Simulation summary

We ran r2SCAN meta-GGA on an In atom (bonded to 5 O and 1 H; to 6 O without the defect; 2.34 Å from the defect) at an O vacancy holding one H (charge +1; as H on metal; the missing O was bonded to 3 In and 1 Zn; nearest metals In at 2.1 Å, In at 2.3 Å, Zn at 2.3 Å, In at 2.4 Å and Zn at 3.2 Å) in amorphous indium gallium zinc oxide with an atomic ratio of In:Ga:Zn = 4:2:3 (remark: not checked against measurements; a learned potential made the glass; without the cell's charged background, about 0.2 eV higher per unit of positive charge; with the core hole its sign may differ) and found that its In 1s binding energy shift in the initial-state approximation, relative to the In mean in the pristine film is 0.44 eV and its In 1s binding energy shift in the initial-state approximation, relative to the same atom without the defect is 0.41 eV.
When an In atom (bonded to 5 O; 3.27 Å from the defect) at interstitial H (charge +1; as a hydroxyl; nearest metals Zn at 2.6 Å, In at 2.8 Å, Zn at 2.8 Å, In at 2.9 Å and Ga at 3.0 Å) in amorphous indium gallium zinc oxide with an atomic ratio of In:Ga:Zn = 5:1:3 is calculated with r2SCAN meta-GGA (remark: not checked against measurements; a learned potential made the glass; includes a lasting rearrangement of the glass; without the cell's charged background, about 0.2 eV higher per unit of positive charge; with the core hole its sign may differ), the In 1s binding energy shift in the initial-state approximation, relative to the In mean in the pristine film is -0.14 eV and the In 1s binding energy shift in the initial-state approximation, relative to the same atom without the defect is 0.09 eV.
We ran r2SCAN meta-GGA on an In atom (bonded to 6 O; 3.51 Å from the defect) at an O vacancy holding one H (charge +1; as H on metal; the missing O was bonded to 1 In and 2 Zn; nearest metals Zn at 2.0 Å, Zn at 2.2 Å, In at 2.5 Å, Zn at 3.0 Å and In at 3.1 Å) in amorphous indium gallium zinc oxide with an atomic ratio of In:Ga:Zn = 2:1:3 (remark: not checked against measurements; a learned potential made the glass; without the cell's charged background, about 0.2 eV higher per unit of positive charge; with the core hole its sign may differ) and found that its In 1s binding energy shift in the initial-state approximation, relative to the In mean in the pristine film is 0.14 eV and its In 1s binding energy shift in the initial-state approximation, relative to the same atom without the defect is 0.08 eV.
We ran r2SCAN meta-GGA on an In atom (bonded to 5 O and 1 H; to 6 O without the defect; 2.04 Å from the defect) at an O vacancy holding one H (charge +1; as H on metal; the missing O was bonded to 2 In and 2 Zn; nearest metals Zn at 1.7 Å, Zn at 2.0 Å, In at 2.1 Å, In at 3.0 Å and In at 3.5 Å) in amorphous InGaZnO4 generated with a cooling rate of 270 K/ps (remark: not checked against measurements; a learned potential made the glass; without the cell's charged background, about 0.2 eV higher per unit of positive charge; with the core hole its sign may differ) and found that its In 1s binding energy shift in the initial-state approximation, relative to the In mean in the pristine film is 0.09 eV and its In 1s binding energy shift in the initial-state approximation, relative to the same atom without the defect is 0.46 eV.
When an In atom (bonded to 6 O; 3.29 Å from the defect) at interstitial H (charge -1; as H on metal; nearest metals In at 1.8 Å, Ga at 2.4 Å, Zn at 2.6 Å, Zn at 2.7 Å and Ga at 3.3 Å) in amorphous indium gallium zinc oxide with an atomic ratio of In:Ga:Zn = 1:1:4 is calculated with r2SCAN meta-GGA (remark: not checked against measurements; a learned potential made the glass; usually not the lowest form at this charge; without the cell's charged background, about 0.2 eV higher per unit of positive charge; with the core hole its sign may differ), the In 1s binding energy shift in the initial-state approximation, relative to the In mean in the pristine film is 0.13 eV and the In 1s binding energy shift in the initial-state approximation, relative to the same atom without the defect is -0.25 eV.
We ran r2SCAN meta-GGA on an In atom (with a share of the trapped electrons; neighbours O at 2.12, 2.14, 2.30 and 2.37 Å; nearest metal In at 2.87 Å; 1.69 Å from the defect) at an O vacancy holding one H (charge -1; as H on metal; the missing O was bonded to 2 In and 2 Zn; nearest metals In at 1.3 Å, In at 1.7 Å, In at 2.8 Å, Zn at 3.8 Å and Ga at 3.8 Å) in amorphous indium gallium zinc oxide with an atomic ratio of In:Ga:Zn = 3:1:2 (remark: not checked against measurements; a learned potential made the glass; metals trap two of the electrons, and in HSE06 such forms are almost never as stable as charge +1; without the cell's charged background, about 0.2 eV higher per unit of positive charge; with the core hole its sign may differ) and found that its In 1s binding energy shift in the initial-state approximation, relative to the In mean in the pristine film is 0.20 eV and its In 1s binding energy shift in the initial-state approximation, relative to the same atom without the defect is 0.45 eV.
When an In atom (neighbours O at 2.05, 2.07, 2.16, 2.19 and 2.22 Å; nearest metal In at 3.14 Å) in amorphous indium gallium zinc oxide with an atomic ratio of In:Ga:Zn = 5:1:6 (defect-free, quenched sample 2) is calculated with r2SCAN meta-GGA (remark: not checked against measurements; a learned potential made the glass), the In 1s binding energy shift in the initial-state approximation, relative to the In mean in the pristine film is 0.15 eV.
When an In atom (neighbours O at 2.09, 2.12, 2.21 and 2.23 Å; H at 1.74 Å; nearest metal Zn at 3.28 Å; 1.74 Å from the defect) at interstitial H (charge -1; as H on metal; nearest metals In at 1.7 Å, Zn at 2.3 Å, Ga at 3.0 Å, In at 3.4 Å and In at 3.4 Å) in amorphous indium gallium zinc oxide with an atomic ratio of In:Ga:Zn = 2:1:1 is calculated with r2SCAN meta-GGA (remark: not checked against measurements; a learned potential made the glass; usually not the lowest form at this charge; without the cell's charged background, about 0.2 eV higher per unit of positive charge; with the core hole its sign may differ), the In 1s binding energy shift in the initial-state approximation, relative to the In mean in the pristine film is -0.29 eV and the In 1s binding energy shift in the initial-state approximation, relative to the same atom without the defect is -0.75 eV.
We ran r2SCAN meta-GGA on an In atom (bonded to 6 O; to 5 O without the defect; 3.98 Å from the defect) at an O vacancy holding one H (charge -1; as H on metal; the missing O was bonded to 3 In; nearest metals In at 2.1 Å, In at 2.4 Å, In at 2.5 Å, In at 3.2 Å and In at 3.6 Å) in amorphous In2O3 (remark: not checked against measurements; a learned potential made the glass; it may ionize in a larger cell; metals trap two of the electrons, and in HSE06 such forms are almost never as stable as charge +1; includes a lasting rearrangement of the glass; without the cell's charged background, about 0.2 eV higher per unit of positive charge; with the core hole its sign may differ) and found that its In 1s binding energy shift in the initial-state approximation, relative to the In mean in the pristine film is 0.17 eV and its In 1s binding energy shift in the initial-state approximation, relative to the same atom without the defect is -0.04 eV.
We ran r2SCAN meta-GGA on an In atom (neighbours O at 2.09, 2.10, 2.12, 2.16 and 2.22 Å; nearest metal Zn at 3.12 Å; 2.29 Å from the defect) at an O vacancy (charge +2; the missing O was bonded to 4 In; nearest metals In at 2.3 Å, In at 2.3 Å, In at 2.5 Å, In at 2.6 Å and Ga at 3.7 Å) in amorphous indium gallium zinc oxide with an atomic ratio of In:Ga:Zn = 4:1:1 (remark: not checked against measurements; a learned potential made the glass; without the cell's charged background, about 0.2 eV higher per unit of positive charge; with the core hole its sign may differ) and found that its In 1s binding energy shift in the initial-state approximation, relative to the In mean in the pristine film is 0.55 eV and its In 1s binding energy shift in the initial-state approximation, relative to the same atom without the defect is 0.87 eV.
We ran r2SCAN meta-GGA on an In atom (bonded to 5 O; 3.06 Å from the defect) at an O vacancy holding two H (charge 0; as two H on metals; the missing O was bonded to 1 In and 2 Ga; nearest metals Ga at 1.8 Å, In at 2.2 Å, Ga at 2.5 Å, Ga at 2.9 Å and Ga at 3.5 Å) in amorphous In-Ga oxide (In:Ga = 3:1) (remark: not checked against measurements; a learned potential made the glass; with the core hole its sign may differ) and found that its In 1s binding energy shift in the initial-state approximation, relative to the In mean in the pristine film is -0.37 eV and its In 1s binding energy shift in the initial-state approximation, relative to the same atom without the defect is -0.18 eV.
When an In atom (bonded to 6 O; 2.72 Å from the defect) at interstitial H (charge -1; as a hydroxyl; nearest metals In at 2.6 Å, Ga at 2.7 Å, In at 2.7 Å, In at 3.1 Å and Zn at 3.2 Å) in amorphous indium gallium zinc oxide with an atomic ratio of In:Ga:Zn = 10:1:1 is calculated with r2SCAN meta-GGA (remark: not checked against measurements; a learned potential made the glass; metals trap two of the electrons, and in HSE06 such forms are almost never as stable as charge +1; includes a lasting rearrangement of the glass; without the cell's charged background, about 0.2 eV higher per unit of positive charge; with the core hole its sign may differ), the In 1s binding energy shift in the initial-state approximation, relative to the In mean in the pristine film is -0.35 eV and the In 1s binding energy shift in the initial-state approximation, relative to the same atom without the defect is -0.22 eV.
We ran r2SCAN meta-GGA on an In atom (bonded to 6 O; 3.74 Å from the defect) at an O vacancy holding one H (charge -1; as H on metal; the missing O was bonded to 1 In and 2 Ga; nearest metals Ga at 1.6 Å, Ga at 2.2 Å, In at 2.5 Å, Ga at 2.7 Å and Ga at 3.5 Å) in amorphous indium gallium zinc oxide with an atomic ratio of In:Ga:Zn = 2:3:1 (remark: not checked against measurements; a learned potential made the glass; it may ionize in a larger cell; metals trap two of the electrons, and in HSE06 such forms are almost never as stable as charge +1; without the cell's charged background, about 0.2 eV higher per unit of positive charge; with the core hole its sign may differ) and found that its In 1s binding energy shift in the initial-state approximation, relative to the In mean in the pristine film is 0.00 eV and its In 1s binding energy shift in the initial-state approximation, relative to the same atom without the defect is 0.04 eV.
We ran r2SCAN meta-GGA on an In atom (bonded to 6 O; 3.31 Å from the defect) at interstitial H (charge -1; as a hydroxyl; nearest metals Zn at 2.2 Å, Zn at 2.4 Å, Zn at 2.4 Å, In at 2.6 Å and Zn at 2.7 Å) in amorphous In-Zn mixed oxide with a molar In-to-Zn ratio of 1:3 (remark: not checked against measurements; a learned potential made the glass; it may ionize in a larger cell; metals trap two of the electrons, and in HSE06 such forms are almost never as stable as charge +1; includes a lasting rearrangement of the glass; without the cell's charged background, about 0.2 eV higher per unit of positive charge; with the core hole its sign may differ) and found that its In 1s binding energy shift in the initial-state approximation, relative to the In mean in the pristine film is -0.03 eV and its In 1s binding energy shift in the initial-state approximation, relative to the same atom without the defect is 0.09 eV.
We ran r2SCAN meta-GGA on an In atom (neighbours O at 2.02, 2.07, 2.09, 2.23 and 2.37 Å; nearest metal Ga at 3.28 Å; 2.66 Å from the defect) at interstitial H (charge +1; as a hydroxyl; nearest metals Ga at 2.4 Å, In at 2.6 Å, In at 2.7 Å, In at 3.0 Å and Ga at 3.3 Å) in amorphous In-Ga-Zn oxide (In:Ga:Zn = 2:2:1) (remark: not checked against measurements; a learned potential made the glass; includes a lasting rearrangement of the glass; without the cell's charged background, about 0.2 eV higher per unit of positive charge; with the core hole its sign may differ) and found that its In 1s binding energy shift in the initial-state approximation, relative to the In mean in the pristine film is 0.40 eV and its In 1s binding energy shift in the initial-state approximation, relative to the same atom without the defect is 0.64 eV.
When an In atom (bonded to 5 O; 3.30 Å from the defect) at interstitial H (charge -1; as a hydroxyl; nearest metals Zn at 2.6 Å, Ga at 2.6 Å, Ga at 2.7 Å, In at 3.3 Å and In at 3.3 Å) in amorphous indium gallium zinc oxide with an atomic ratio of In:Ga:Zn = 1:3:2 is calculated with r2SCAN meta-GGA (remark: not checked against measurements; a learned potential made the glass; metals trap two of the electrons, and in HSE06 such forms are almost never as stable as charge +1; without the cell's charged background, about 0.2 eV higher per unit of positive charge; with the core hole its sign may differ), the In 1s binding energy shift in the initial-state approximation, relative to the In mean in the pristine film is 0.35 eV and the In 1s binding energy shift in the initial-state approximation, relative to the same atom without the defect is 0.16 eV.
We ran r2SCAN meta-GGA on an In atom (bonded to 5 O and 1 H; to 6 O without the defect; 1.94 Å from the defect) at interstitial H (charge -1; as H on metal; nearest metals Zn at 1.7 Å, In at 1.9 Å, In at 3.0 Å, In at 3.3 Å and Ga at 3.4 Å) in amorphous In-Ga-Zn oxide (In:Ga:Zn = 3:1:1) (remark: not checked against measurements; a learned potential made the glass; usually not the lowest form at this charge; without the cell's charged background, about 0.2 eV higher per unit of positive charge; with the core hole its sign may differ) and found that its In 1s binding energy shift in the initial-state approximation, relative to the In mean in the pristine film is 0.27 eV and its In 1s binding energy shift in the initial-state approximation, relative to the same atom without the defect is 0.26 eV.
When an In atom (bonded to 5 O; 2.94 Å from the defect) at an O vacancy holding two H (charge +2; as one H on metal and a hydroxyl; the missing O was bonded to 1 In and 3 Zn; nearest metals Zn at 1.9 Å, Zn at 2.2 Å, In at 2.3 Å, Zn at 2.8 Å and Zn at 3.1 Å) in amorphous In-Zn oxide (In:Zn = 1:5) is calculated with r2SCAN meta-GGA (remark: not checked against measurements; a learned potential made the glass; without the cell's charged background, about 0.2 eV higher per unit of positive charge; with the core hole its sign may differ), the In 1s binding energy shift in the initial-state approximation, relative to the In mean in the pristine film is -0.06 eV and the In 1s binding energy shift in the initial-state approximation, relative to the same atom without the defect is 0.10 eV.